First-principles data

K2Ti5O8N2 in C2/m, #12 | r²SCAN+rVV10 | calculated VBM–CBM gap: 2.01 eV
VOClF in Ima2, #46 | r²SCAN+U | calculated density: 2.99 g/cc
K2NaAlH5 in Pmm2 | G0W0@r²SCAN | calculated G0W0+SOC direct band gap: 1.65 eV | calculated energy difference between the lowest direct and fundamental quasiparticle gaps (G₀W₀ including spin–orbit coupling): 0.04 eV
BiZnO2Cl in P2_1/m, #11 | HSE06+D3 | net spin moment: 0.00 μB/atom
antifluorite potassium hexachlororhenate | DFT (PBE) | net spin moment: 0.00 μB/atom
Ba5SrSi2O10 in Fmm2 | DFT (r2SCAN) | calculated density: 5.62 g/cc | decomposition energy (negative if stable): 14 meV per atom | E_coh per atom: 5.93 eV/atom
Tl2ZnSe4 in I-4, #82 | DFT (r2SCAN) | net spin moment: 0.00 μB/atom
LiMn2Zn2P3 in Imm2, #44 | r²SCAN+rVV10 | volume per atom: 16.9 A^3/atom